Computed values

When Pd2Si (P-62m) is measured, a = 6.496 Å (Fe2P type (C22), Pd-rich limit) and the density is 9.46 g/cm³ (hexagonal, large cell). GGA-PBEsol predicts that hexagonal Pd2Si has a lattice constant a of 6.468 Å, a lattice constant c of 3.449 Å, a density of 9.606 g/cm³, a mean distance to the nearest neighbour of 2.455 Å and a shortest distance between two atoms of 2.406 Å.

HSE06@PBE gives the (100) surface of MgHg2Te3 [I-4m2] (9.2 Å film) a theoretical band gap of 1.66 eV.

HSE06@PBE predicts that a neutral Hf-on-Cd antisite in CdHfO3 [R32] (30-atom cell) has a theoretical widest gap near the Fermi level of 2.343 eV and a theoretical gap between filled and empty levels of 0.776 eV.

HSE06@PBE gives a neutral N vacancy (next to 2 Si) in Zr3Si3N8 [R3] (28-atom cell) a theoretical gap between filled and empty levels of 0.870 eV, a net spin moment of the cell of 1 μB and a largest spin moment on one atom of 0.101 μB.

rSCAN gives a sheet of Mo2Se3S (remark: doubtful: it includes the strain energy of another functional's geometry) an energy of mixing from MoS2 and MoSe2 as such sheets of 2.237 meV/atom.

LDA (VWN) predicts that the (001) surface of rock-salt YS [Fm-3m] (16.6 Å film) (remark: doubtful: it includes the strain energy of another functional's geometry) has a surface energy of 0.81 J/m2.

In the lab, SiO2 (amorphous) shows an electron affinity of 0.9 eV (298 K). GGA-PBEsol gives the (0001) alpha-quartz SiO2 surface (7.3 Å thin film) an electron affinity of 4.92 eV.

r²SCAN predicts that Ta7Nb [Im-3m] has a density of states within about 0.4 eV of the Fermi level of 1.256 states/eV per atom.

GGA-PBEsol gives the (001) rock-salt KCl surface [Fm-3m] (12.5 Å thin film) a mean distance to the nearest neighbour of 3.102 Å, a distance between the film's outermost nuclei of 9.377 Å and a shortest distance between two atoms of 3.091 Å.

GGA-PBEsol predicts that the (100) BaNiS2 surface [P4/nmm] (4.3 Å thin film) has a theoretical band gap of 0.00 eV.

PET-OMat-S (machine-learned potential) predicts that TaNbC2 [P4/mmm] (remark: without LO-TO splitting) has a top optical phonon of 573 cm-1.

B3LYP gives Sc2AlIn3N6 [P2/m] (remark: doubtful: it includes the strain energy of another functional's geometry) an energy of mixing from ScInN2 and AlInN2 in the P2/m structure of 19.66 meV/atom.

Experimentally, CsI (Pm-3m) has an ionisation energy of 6.4 eV (photoemission threshold). HSE06@PBE predicts that the (110) CsCl-type CsI surface (16.5 Å thin film) has an ionization energy of 5.61 eV.

r²SCAN predicts that a Vac_S^× center (next to 3 Sn) in TiSn3S4Te4 [R3m] (24-site supercell, all Δμ = 0 relative to the elemental phases) (remark: doubtful: it includes the strain energy of another functional's geometry) has a defect formation energy of 1.24 eV.

SevenNet-0 (machine-learned potential) gives Si substituting for Ge (site 5 of 7) in Ge7C [P3m1] (1 in 28) a substitution energy of -0.45 eV.

GGA-PBE predicts that an As_Pd^× center in SrPd2As2 [I4/mmm] (25-site supercell, all Δμ = 0 relative to the elemental phases) (remark: doubtful: the cell's symmetry or starting geometry may have kept it from a lower structure) has a defect formation energy of 1.84 eV.